Simulation summary

formula  case  functional  remark  backward barrier [eV]
a Ge dangling bond (backed by two Ge and one O) near the interface of GeO2 on Ge(001)  0.9 Å into the Ge from interface 1, total charge 0, reaction: Ge• + HF → Ge-F + H  DFT-HSE06  one path at one site in one model; a route with other bond changes is lower; the path isn't fully converged; the climb out of an intermediate well exceeds this barrier; more than one step, with one saddle converged; the path dips below its end; not checked against measurements  0.21